We ran DFT-LDA on Ni (nickel) (space group Fm-3m) and found that its θD^el is 526.5 K. As measured, Ni (Fm-3m) has a Debye temperature of 456 K (calorimetric, specific-heat curve fitting).